Computed values

Q: What does r2SCAN+rVV10 give for vacancy-compensated Al-doped Pca2₁ Hf0.5Zr0.5O2, Al on 12.5% of cation sites and vacancies on 3.12% of O sites ((111) thin film under 0% biaxial strain, one quasirandom Hf14Zr14Al4O62 supercell) (remark: the polar phase is strongly distorted; a more distorted form of the stress-free polar phase is lower)?
A: The Born effective charge Z* of Al (average) is 3.32 e, the Born effective charge Z* of Hf (average) is 5.15 e, the Born effective charge Z* of Zr (average) is 5.24 e and the Born effective charge Z* of O (average) is -2.56 e.

Task: estimate the r2SCAN+rVV10 result for wurtzite AlN alloyed with Er at 50% of the cation sites (zero stress, one Al24Er24N48 special quasirandom structure (SQS)).
Answer: mean Z* of Al normal to the c axis 2.67 e, mean Born effective charge of aluminum parallel to the c axis 2.76 e, mean Z* of Er normal to the c axis 3.00 e, mean Born effective charge of erbium parallel to the c axis 3.31 e, mean Z* of N normal to the c axis -2.83 e and mean Born effective charge of nitrogen parallel to the c axis -3.04 e

Q: What does r2SCAN+rVV10 give for wurtzite AlN alloyed with Sc at 37.5% of the cation sites (zero stress, one Al30Sc18N48 special quasirandom structure (SQS))?
A: The mean Z* of Al normal to the c axis is 2.65 e, the mean Born effective charge of aluminum parallel to the c axis is 2.79 e, the mean Z* of Sc normal to the c axis is 3.00 e, the mean Born effective charge of scandium parallel to the c axis is 3.22 e, the mean Z* of N normal to the c axis is -2.78 e and the mean Born effective charge of nitrogen parallel to the c axis is -2.95 e.

Task: estimate the r2SCAN+rVV10 result for aluminum-doped Hf0.5Zr0.5O2, monoclinic P21/c polymorph, 18.8% cation-site substitution, 4.69% of O sites vacant as compensation (zero stress, one Hf13Zr13Al6O61 special quasirandom structure (SQS)).
Answer: Born effective charge Z* of Al (average) 3.22 e, Born effective charge Z* of Hf (average) 5.04 e, Born effective charge Z* of Zr (average) 5.11 e and Born effective charge Z* of O (average) -2.48 e

Q: What does r2SCAN+rVV10 give for tetragonal (P42/nmc) Hf0.5Zr0.5O2 with Al on 3.12% of the cation sites, Sc on 3.12% of the cation sites and compensating vacancies on 1.56% of the O sites (stress-free, one quasi-random Hf15Zr15AlScO63 cell) (remark: the tetragonal cell is distorted, and is tetragonal only on average)?
A: The Born effective charge Z* of Al (average) is 3.21 e, the Born effective charge Z* of Hf (average) is 5.21 e, the Born effective charge Z* of Zr (average) is 5.36 e, the Born effective charge Z* of Sc (average) is 3.91 e and the Born effective charge Z* of O (average) is -2.63 e.

Q: What does r2SCAN+rVV10 give for wurtzite AlN with Ga on 12.5% of the cation sites and Lu on 12.5% of the cation sites (stress-free, one quasi-random Al36Ga6Lu6N48 cell)?
A: The mean Z* of Al normal to the c axis is 2.58 e, the mean Born effective charge of aluminum parallel to the c axis is 2.71 e, the mean Z* of Lu normal to the c axis is 2.81 e, the mean Born effective charge of lutetium parallel to the c axis is 3.04 e, the mean Z* of Ga normal to the c axis is 2.59 e and the mean Born effective charge of gallium parallel to the c axis is 2.79 e.

Task: estimate the r2SCAN+rVV10 result for wurtzite AlN alloyed with Sc at 41.7% of the cation sites ((0001) thin film under 0% biaxial strain, one quasirandom Al28Sc20N48 supercell).
Answer: mean Z* of Al normal to the c axis 2.67 e, mean Born effective charge of aluminum parallel to the c axis 2.81 e, mean Z* of Sc normal to the c axis 3.01 e, mean Born effective charge of scandium parallel to the c axis 3.23 e, mean Z* of N normal to the c axis -2.81 e and mean Born effective charge of nitrogen parallel to the c axis -2.98 e

Task: estimate the r2SCAN+rVV10 result for wurtzite Al0.67Sc0.33N with La on 16.7% of the cation sites ((0001) film at -2% biaxial strain, one quasi-random Al24Sc16La8N48 cell).
Answer: mean Z* of Al normal to the c axis 2.67 e, mean Born effective charge of aluminum parallel to the c axis 2.70 e, mean Z* of Sc normal to the c axis 3.11 e, mean Born effective charge of scandium parallel to the c axis 3.36 e, mean Z* of La normal to the c axis 3.92 e and mean Born effective charge of lanthanum parallel to the c axis 3.98 e

Task: estimate the r2SCAN+rVV10 result for monoclinic (P21/c) ZrO2 with Al on 6.25% of the cation sites and Ta on 6.25% of the cation sites (clamped to the polar phase's (001) plane at 0% biaxial strain, in its own lowest orientation, one quasi-random Zr28Al2Ta2O64 cell).
Answer: Born effective charge Z* of Al (average) 3.52 e, Born effective charge Z* of Zr (average) 5.28 e, Born effective charge Z* of Ta (average) 6.30 e and Born effective charge Z* of O (average) -2.62 e

Q: What does r2SCAN+rVV10 give for tetragonal P42/nmc HfO2 containing 6.25 Al atoms per 100 cation sites and 1.56 compensating vacancies per 100 O sites (dopants successively filling adjacent cation sheets normal to the polar phase's [010] direction) (Hf30Al2O63 supercell, cell shape and volume relaxed to zero stress) (remark: the cell is held, and may deform if free)?
A: The Born effective charge Z* of Al (average) is 3.03 e, the Born effective charge Z* of Hf (average) is 5.20 e and the Born effective charge Z* of O (average) is -2.57 e.

Task: estimate the r2SCAN+rVV10 result for wurtzite AlN alloyed with Sr and Ge at 4.17% and 4.17% of the cation sites, respectively (zero stress, one Al44Sr2Ge2N48 special quasirandom structure (SQS)).
Answer: mean Z* of Al normal to the c axis 2.55 e, mean Born effective charge of aluminum parallel to the c axis 2.70 e, mean Z* of Sr normal to the c axis 2.32 e, mean Born effective charge of strontium parallel to the c axis 2.30 e, mean Z* of Ge normal to the c axis 3.01 e and mean Born effective charge of germanium parallel to the c axis 3.21 e

Task: estimate the r2SCAN+rVV10 result for monoclinic (P21/c) Hf0.5Zr0.5O2 with Al on 12.5% of the cation sites, Ce on 6.25% of the cation sites and compensating vacancies on 3.12% of the O sites (stress-free, one quasi-random Hf13Zr13Al4Ce2O62 cell).
Answer: Born effective charge Z* of Al (average) 3.35 e, Born effective charge Z* of Hf (average) 5.10 e, Born effective charge Z* of Zr (average) 5.24 e, Born effective charge Z* of Ce (average) 5.24 e and Born effective charge Z* of O (average) -2.55 e

Task: estimate the r2SCAN+rVV10 result for wurtzite Al0.75Sc0.25N in which Mg replaces 4.17% of the cations and O replaces 4.17% of the anions (zero stress, one Al34Sc12Mg2N46O2 special quasirandom structure (SQS)).
Answer: mean Z* of Al normal to the c axis 2.60 e, mean Born effective charge of aluminum parallel to the c axis 2.71 e, mean Z* of Sc normal to the c axis 3.02 e, mean Born effective charge of scandium parallel to the c axis 3.25 e, mean Z* of Mg normal to the c axis 1.93 e and mean Born effective charge of magnesium parallel to the c axis 2.10 e

Task: estimate the r2SCAN+rVV10 result for wurtzite AlN alloyed with Zn and Ti at 12.5% and 12.5% of the cation sites, respectively (zero stress, one Al36Zn6Ti6N48 special quasirandom structure (SQS)).
Answer: mean Z* of Al normal to the c axis 2.64 e, mean Born effective charge of aluminum parallel to the c axis 2.78 e, mean Z* of Ti normal to the c axis 3.46 e, mean Born effective charge of titanium parallel to the c axis 3.88 e, mean Z* of Zn normal to the c axis 1.80 e and mean Born effective charge of zinc parallel to the c axis 2.02 e

Task: estimate the r2SCAN+rVV10 result for wurtzite AlN with Cr on 8.33% of the cation sites (stress-free, one quasi-random Al44Cr4N48 cell) (remark: the cell is held, and may deform if free).
Answer: mean Z* of Al normal to the c axis 2.58 e, mean Born effective charge of aluminum parallel to the c axis 2.73 e, mean Z* of Cr normal to the c axis 2.29 e, mean Born effective charge of chromium parallel to the c axis 2.22 e, mean Z* of N normal to the c axis -2.56 e and mean Born effective charge of nitrogen parallel to the c axis -2.69 e

Task: estimate the r2SCAN+rVV10 result for vacancy-compensated Al-doped Pca2₁ HfO2, Al on 12.5% of cation sites and vacancies on 3.12% of O sites ((001) thin film under +2% biaxial strain, one quasirandom Hf28Al4O62 supercell) (remark: a more distorted form of the stress-free polar phase is lower).
Answer: Born effective charge Z* of Al (average) 3.27 e, Born effective charge Z* of Hf (average) 5.10 e and Born effective charge Z* of O (average) -2.52 e

Q: What does r2SCAN+rVV10 give for wurtzite AlN with Mg on 16.7% of the cation sites and Zr on 16.7% of the cation sites (stress-free, one quasi-random Al32Mg8Zr8N48 cell)?
A: The mean Z* of Al normal to the c axis is 2.62 e, the mean Born effective charge of aluminum parallel to the c axis is 2.74 e, the mean Z* of Mg normal to the c axis is 1.84 e, the mean Born effective charge of magnesium parallel to the c axis is 2.03 e, the mean Z* of Zr normal to the c axis is 3.84 e and the mean Born effective charge of zirconium parallel to the c axis is 4.20 e.

Q: What does r2SCAN+rVV10 give for wurtzite AlN alloyed with Lu at 33.3% of the cation sites ((0001) thin film under +2% biaxial strain, one quasirandom Al32Lu16N48 supercell)?
A: The mean Z* of Al normal to the c axis is 2.64 e, the mean Born effective charge of aluminum parallel to the c axis is 2.78 e, the mean Z* of Lu normal to the c axis is 2.83 e, the mean Born effective charge of lutetium parallel to the c axis is 3.25 e, the mean Z* of N normal to the c axis is -2.71 e and the mean Born effective charge of nitrogen parallel to the c axis is -2.94 e.

Task: estimate the r2SCAN+rVV10 result for wurtzite Al0.67Sc0.33N alloyed with La at 8.33% of the cation sites ((0001) thin film under +3% biaxial strain, one quasirandom Al28Sc16La4N48 supercell).
Answer: mean Z* of Al normal to the c axis 2.69 e, mean Born effective charge of aluminum parallel to the c axis 2.81 e, mean Z* of Sc normal to the c axis 3.01 e, mean Born effective charge of scandium parallel to the c axis 3.43 e, mean Z* of La normal to the c axis 3.79 e and mean Born effective charge of lanthanum parallel to the c axis 3.78 e

Task: estimate the r2SCAN+rVV10 result for wurtzite Al0.67Sc0.33N in which Mg replaces 8.33% of the cations and O replaces 8.33% of the anions (zero stress, one Al28Sc16Mg4N44O4 special quasirandom structure (SQS)).
Answer: mean Z* of Al normal to the c axis 2.63 e, mean Born effective charge of aluminum parallel to the c axis 2.72 e, mean Z* of Sc normal to the c axis 3.03 e, mean Born effective charge of scandium parallel to the c axis 3.30 e, mean Z* of Mg normal to the c axis 1.91 e and mean Born effective charge of magnesium parallel to the c axis 2.13 e

Q: What does r2SCAN+rVV10 give for wurtzite Al0.75Sc0.25N with Zr on 6.25% of the cation sites and compensating vacancies on 2.08% of the cation sites ((0001) film at 0% biaxial strain, one quasi-random Al32Sc12Zr3N48 cell)?
A: The mean Z* of Al normal to the c axis is 2.65 e, the mean Born effective charge of aluminum parallel to the c axis is 2.76 e, the mean Z* of Sc normal to the c axis is 3.01 e, the mean Born effective charge of scandium parallel to the c axis is 3.37 e, the mean Z* of Zr normal to the c axis is 3.87 e and the mean Born effective charge of zirconium parallel to the c axis is 4.64 e.

Q: What does r2SCAN+rVV10 give for wurtzite AlN with Lu on 33.3% of the cation sites (stress-free, one quasi-random Al32Lu16N48 cell)?
A: The mean Z* of Al normal to the c axis is 2.63 e, the mean Born effective charge of aluminum parallel to the c axis is 2.75 e, the mean Z* of Lu normal to the c axis is 2.85 e, the mean Born effective charge of lutetium parallel to the c axis is 3.14 e, the mean Z* of N normal to the c axis is -2.70 e and the mean Born effective charge of nitrogen parallel to the c axis is -2.88 e.

Task: estimate the r2SCAN+rVV10 result for wurtzite AlN alloyed with Zn and Ge at 25% and 25% of the cation sites, respectively (zero stress, one Al24Zn12Ge12N48 special quasirandom structure (SQS)).
Answer: mean Z* of Al normal to the c axis 2.62 e, mean Born effective charge of aluminum parallel to the c axis 2.74 e, mean Z* of Zn normal to the c axis 1.85 e, mean Born effective charge of zinc parallel to the c axis 1.99 e, mean Z* of Ge normal to the c axis 3.10 e and mean Born effective charge of germanium parallel to the c axis 3.22 e

Q: What does r2SCAN+rVV10 give for polar orthorhombic Hf0.5Zr0.5O2 whose cation sites are 6.25% Al and 3.12% Ge, with 1.56% of the O sites vacant to compensate (zero stress, one Zr15Hf14Al2GeO63 special quasirandom structure (SQS))?
A: The Born effective charge Z* of Al (average) is 3.34 e, the Born effective charge Z* of Hf (average) is 5.19 e, the Born effective charge Z* of Zr (average) is 5.28 e, the Born effective charge Z* of Ge (average) is 4.40 e and the Born effective charge Z* of O (average) is -2.59 e.